Calculated properties

## MoP [P-6m2]
r²SCAN results
real part of the dielectric function at 633 nm: 15
imaginary dielectric function ε2(633 nm): 18